Simulation summary

- hydroxylated α-Al2O3(1-102) surface with 4.1 terminal and 4.1 bridging OH groups per nm², surface O atom (bonded to 2 H and Al; donating an H bond to F, donating an H bond to O; 0.1 Å above the adsorbate-free surface's top heavy atom) beside reacted HF (split into F (on Al) and H (on O)), at a coverage of 0.82/nm²: r2SCAN+rVV10 (remark: other products may be lower) d_min(O–H) 0.98 angstrom, largest bond length d(O–H) 1.01 angstrom, length of the O–Al bond 1.89 angstrom, r(H···O) as hydrogen-bond donor 1.62 angstrom, r(H···F) as hydrogen-bond donor 1.79 angstrom
- AlN(0001) with 75% OH and 25% H2O on the top-layer Al sites, surface O atom (bonded to 2 H and Al; donating an H bond to Cl, donating an H bond to O; level with the adsorbate-free surface's top heavy atom) beside intact adsorbed BCl3, at a coverage of 1.00/nm²: r2SCAN+rVV10 (remark: the slab has an unscreened polarization field; the surface is metastable, as it has a lower form; a bond of the surface opens) d_min(O–H) 0.99 angstrom, largest bond length d(O–H) 1.03 angstrom, length of the O–Al bond 1.81 angstrom, r(H···O) as hydrogen-bond donor 1.53 angstrom, r(H···Cl) as hydrogen-bond donor 2.00 angstrom
- hydroxylated monoclinic HfO2(-111), with 2.3 terminal OH and 2.3 bridging OH per nm², surface O atom (bonded to 2 H and Hf; donating an H bond to Cl; 0.1 Å above the adsorbate-free surface's top heavy atom) beside reacted GeCl4 (split into Cl3Ge (on Hf and O) and Cl (on Hf)), coverage 0.76 per nm²: r2SCAN+rVV10 (remark: other products may be lower) d_min(O–H) 0.96 angstrom, largest bond length d(O–H) 1.01 angstrom, length of the O–Hf bond 2.22 angstrom, r(H···Cl) as hydrogen-bond donor 1.95 angstrom
- hydroxylated w-ZnO(0001) with a bridging OH coverage of 5.6 nm⁻², surface O atom (bonded to 2 H and Zn; donating an H bond to O; 0.6 Å above the adsorbate-free surface's top heavy atom) beside intact adsorbed acetylacetone (enol), at a coverage of 0.92/nm²: r2SCAN+rVV10 (remark: the slab has an unscreened polarization field; at best metastable, as a reacted form is lower; a bond of the surface opens) d_min(O–H) 0.96 angstrom, largest bond length d(O–H) 1.03 angstrom, length of the O–Zn bond 2.09 angstrom, r(H···O) as hydrogen-bond donor 1.53 angstrom